Simulation summary

We ran r²SCAN+rVV10 on TlHg2InBr8 in P-1 and found that its shortest Hg–Br bond length is 2.54 Å, its shortest In–Br bond length is 2.60 Å and its shortest Tl–Br bond length is 3.25 Å.
When RuGe in Pm$\bar{3}$m, #221 is calculated with r²SCAN, the shortest Ru–Ge bond length is 2.61 Å.
When MgRh6Bi4 in P-6m2 is calculated with r²SCAN, the shortest Rh–Bi bond length is 2.63 Å and the shortest Mg–Bi bond length is 3.22 Å.
We ran r²SCAN on Hf$_{6}$C in P$\bar{3}$1m, #162 and found that its shortest Hf–C bond length is 2.26 Å.
We ran r²SCAN on PbPdF5 in C2/c and found that its shortest Pd–F bond length is 1.94 Å and its shortest Pb–F bond length is 2.45 Å.
When Cu$_{3}$TiO$_{4}$ in P2/m, #10 is calculated with r²SCAN+U, the shortest Cu–O bond length is 1.79 Å and the shortest Ti–O bond length is 1.94 Å.
When NiSn in P6$_{3}$/mmc, #194 is calculated with r²SCAN, the d$_{NN}$(Ni–Ni) is 2.52 Å and the shortest Ni–Sn bond length is 2.60 Å.
When YAu2Ga2 in I4/mmm is calculated with r²SCAN, the shortest Au–Ga bond length is 2.63 Å and the shortest Y–Au bond length is 3.15 Å.
We ran r²SCAN on Sr$_{2}$TmNbO$_{6}$ in Imm2, #44 and found that its shortest Nb–O bond length is 1.95 Å, its shortest Tm–O bond length is 2.13 Å and its shortest Sr–O bond length is 2.68 Å.
We ran r²SCAN on Fe$_{13}$Ga$_{3}$ in Amm2, #38 and found that its d$_{NN}$(Fe–Fe) is 2.46 Å and its shortest Fe–Ga bond length is 2.48 Å.
When Na$_{4}$InRh$_{3}$O$_{8}$ in R$\bar{3}$m, #166 is calculated with r²SCAN, the shortest Rh–O bond length is 2.08 Å, the shortest In–O bond length is 2.17 Å and the shortest Na–O bond length is 2.32 Å.
We ran r²SCAN on Ce$_{3}$Pa$_{2}$PuP$_{6}$ in C2/m, #12 and found that its shortest Pa–P bond length is 2.81 Å, its shortest Pu–P bond length is 2.87 Å and its shortest Ce–P bond length is 2.92 Å.
When Ba2LaGaSe5 in P-1 is calculated with r²SCAN+rVV10, the shortest Ga–Se bond length is 2.35 Å, the shortest La–Se bond length is 2.94 Å and the shortest Ba–Se bond length is 3.25 Å.
We ran r²SCAN on Li$_{6}$NI$_{2}$F in Pmmn, #59 and found that its shortest Li–N bond length is 1.89 Å, its shortest Li–F bond length is 1.94 Å and its shortest Li–I bond length is 2.82 Å.
When Hf2Pd5Pt in Pbam is calculated with r²SCAN, the shortest Hf–Pt bond length is 2.80 Å and the d$_{NN}$(Pd–Pd) is 2.81 Å.
We ran r²SCAN on VNi$_{2}$Pt in I$\bar{4}$m2, #119 and found that its shortest Ni–Pt bond length is 2.56 Å and its shortest V–Ni bond length is 2.56 Å.
We ran r²SCAN on Y2ZrAl in Imm2 and found that its shortest Zr–Al bond length is 2.88 Å and its shortest Y–Al bond length is 3.08 Å.
We ran r²SCAN+rVV10 on β-HfNI and found that its shortest Hf–N bond length is 2.13 Å and its shortest Hf–I bond length is 3.06 Å.
We ran r²SCAN on YScMg$_{4}$Zn$_{2}$ in P$\bar{4}$m2, #115 and found that its d$_{NN}$(Mg–Mg) is 2.94 Å, its shortest Mg–Zn bond length is 2.94 Å, its shortest Sc–Mg bond length is 2.94 Å, its shortest Sc–Zn bond length is 2.94 Å and its shortest Y–Mg bond length is 3.05 Å.
We ran r²SCAN on ZrFeZn$_{4}$ in F$\bar{4}$3m, #216 and found that its d$_{NN}$(Zn–Zn) is 2.49 Å, its shortest Fe–Zn bond length is 2.93 Å and its shortest Zr–Zn bond length is 2.93 Å.
We ran r²SCAN+rVV10 on Cs$_{2}$TlScS$_{4}$ in Fddd, #70 and found that its shortest Sc–S bond length is 2.44 Å, its shortest Tl–S bond length is 2.54 Å and its shortest Cs–S bond length is 3.69 Å.
We ran r²SCAN+rVV10 on TiBi$_{4}$ in P4/mcc, #124 and found that its d$_{NN}$(Ti–Ti) is 2.84 Å and its shortest Ti–Bi bond length is 2.97 Å.
We ran r²SCAN on YNi$_{12}$B$_{6}$ in R$\bar{3}$m, #166 and found that its shortest Ni–B bond length is 2.02 Å and its shortest Y–Ni bond length is 3.04 Å.
When Na$_{2}$TiO$_{2}$S in C2/c, #15 is calculated with r²SCAN, the shortest Ti–O bond length is 1.89 Å, the shortest Na–O bond length is 2.29 Å, the shortest Ti–S bond length is 2.31 Å and the shortest Na–S bond length is 2.74 Å.